At the DFT-LDA level, SnTaSe4 (P-3m1) shows a density of states within about 0.4 eV of the Fermi level of 0.332 states/eV per atom.

At the DFT (PBE) level, Au at the Ni position in C15 Ni2Hf (1 in 16) shows a density of states within about 0.4 eV of the Fermi level of 0.788 states/eV per atom.

According to DFT (r2SCAN), a neutral native Al interstitial in Al3Ga3N5P (P3m1) (36-atom cell) has a density of states within about 0.4 eV of the Fermi level of 0.081 states/eV per atom.

According to DFT (PBE), a neutral O vacancy in NbO (Pm-3m) (24-atom cell) has a density of states within about 0.4 eV of the Fermi level of 0.405 states/eV per atom.

At the rev-vdW-DF2 level, Zr3C2N (Immm) shows a density of states within about 0.4 eV of the Fermi level of 0.211 states/eV per atom.

According to DFT (r2SCAN), GaCo3Ti2 (P63/mmc) has a density of states within about 0.4 eV of the Fermi level of 1.151 states/eV per atom.

At the vdW-DF2 level, a neutral Pd-on-S antisite in Pd4S (P-421c) (40-atom cell) shows a density of states within about 0.4 eV of the Fermi level of 0.675 states/eV per atom.

According to DFT-LDA, TiGeSi (F222) has a density of states within about 0.4 eV of the Fermi level of 0.361 states/eV per atom.

At the DFT (PBEsol) level, a neutral Cu vacancy (11-fold site) in Cu4PdLa (R3m) (24-atom cell) shows a density of states within about 0.4 eV of the Fermi level of 0.420 states/eV per atom.

According to SCAN, Ni3Ru2Si10 (Immm) has a density of states within about 0.4 eV of the Fermi level of 0.270 states/eV per atom.

At the DFT (PBEsol) level, Co3Fe5 (Im-3m) (remark: doubtful) shows a density of states within about 0.4 eV of the Fermi level of 0.690 states/eV per atom.

According to DFT (PBE), Nb4ZrHf3N8 (P-6m2) has a density of states within about 0.4 eV of the Fermi level of 0.364 states/eV per atom.

According to DFT (PBE), a neutral Hf vacancy in TiAlHf2C4 (Pmmm) (32-atom cell) has a density of states within about 0.4 eV of the Fermi level of 0.341 states/eV per atom.

At the DFT (PBE) level, a neutral Pt vacancy (site 2 of 3) in IrPt7 (Cmmm) (32-atom cell) shows a density of states within about 0.4 eV of the Fermi level of 1.445 states/eV per atom.

According to DFT (PBEsol), Si3C (R-3m) has a density of states within about 0.4 eV of the Fermi level of 0.225 states/eV per atom.

At the DFT (PBEsol) level, Si at the Al position (7-fold site) in Al2GaEuAs (P3m1) (1 in 12) (remark: doubtful) shows a density of states within about 0.4 eV of the Fermi level of 0.790 states/eV per atom and a spin polarisation near the Fermi level of 64.12 %.

At the DFT (r2SCAN) level, a neutral N-on-C antisite in Ti3Hf2CN4 (R3m) (40-atom cell) shows a density of states within about 0.4 eV of the Fermi level of 0.353 states/eV per atom.

At the DFT (PBEsol) level, a neutral W-on-Hf antisite (site 2 of 2) in Hf3W3C5 (Cm) (33-atom cell) shows a density of states within about 0.4 eV of the Fermi level of 0.356 states/eV per atom.

At the LAK level, NbZr3HfN5 (Cm) shows a density of states within about 0.4 eV of the Fermi level of 0.317 states/eV per atom.

According to rev-vdW-DF2, N at the S position (site 2 of 3) in PtTaS3Se (P3m1) (1 in 12) has a density of states within about 0.4 eV of the Fermi level of 0.361 states/eV per atom.

At the DFT (PBE) level, a neutral Ta vacancy (13-fold site) in Ta5As4 (I4/m) (27-atom cell) shows a density of states within about 0.4 eV of the Fermi level of 0.459 states/eV per atom.

At the DFT (PBE) level, zinc-blende Sn0.5Ge0.5 (remark: doubtful) shows a density of states within about 0.4 eV of the Fermi level of 0.079 states/eV per atom.

According to DFT (PBEsol), Au substituting for Pd in RuPd2NiGe2 (P-4m2) (1 in 8) (remark: doubtful) has a density of states within about 0.4 eV of the Fermi level of 0.668 states/eV per atom.

At the AM05 level, CrTiN2 (P-6) shows a density of states within about 0.4 eV of the Fermi level of 0.417 states/eV per atom and a largest spin moment on one atom of 0.020 μB.

At the DFT (r2SCAN) level, N at the C position (site 4 of 5) in VTa2Hf2C5 (R3m) (20% N) shows a density of states within about 0.4 eV of the Fermi level of 0.289 states/eV per atom.

According to vdW-DF-cx, PtPdTe2S2 (Pm) has a density of states within about 0.4 eV of the Fermi level of 0.360 states/eV per atom.

According to DFT (PBEsol), a neutral Al vacancy in B2 AlIr (Pm-3m) (32-atom cell) (remark: doubtful) has a density of states within about 0.4 eV of the Fermi level of 0.133 states/eV per atom.

According to rev-vdW-DF2, ordered HfTe0.5Se1.5 (P-3m1) has a density of states within about 0.4 eV of the Fermi level of 0.131 states/eV per atom.

According to DFT (r2SCAN), ordered PtS0.25Se1.75 (Pm) has a density of states within about 0.4 eV of the Fermi level of 0.195 states/eV per atom.

According to r2SCAN+rVV10, ordered Hf0.5Ti0.5Si2 (Amm2) has a density of states within about 0.4 eV of the Fermi level of 0.250 states/eV per atom.

According to DFT (r2SCAN), Pt at the Pd position in Pb2Pd (I4/mcm) (25% Pt) has a density of states within about 0.4 eV of the Fermi level of 0.453 states/eV per atom.

According to DFT (PBE), Nb at the Zr position (site 2 of 2) in ordered Zr0.5Ti0.5Si (Pmc21) (25% Nb) has a density of states within about 0.4 eV of the Fermi level of 0.404 states/eV per atom.